First-principles data

Within r2SCAN+rVV10, Sc2Se2S in R-3m is found to have a net magnetization of 0.00 μ_B/atom.
Within PBEsol, Ca6Mg23 in Fm-3m is found to have a net magnetization of 0.00 μ_B/atom.
Within HSE06, stannite Cu2ZnSnS4 is found to have a net magnetization of 0.00 μ_B/atom.
Within r2SCAN, La5Se7 in C2/m is found to have a net magnetization of 0.00 μ_B/atom.
Within r2SCAN, PaCo2Al in Fm-3m is found to have a net magnetization of 0.51 μ_B/atom.
Mn3(SeO3)4 in P-1 was studied in r2SCAN+U+rVV10 (remark: the magnetic order is undecided), where its net magnetization equals 0.68 μ_B/atom.
Th16Au17In15 in I-43m was studied in r2SCAN, where its net magnetization equals 0.00 μ_B/atom.
Cd2TeI2 in I-4m2 was studied in r2SCAN+rVV10, where its net magnetization equals 0.00 μ_B/atom.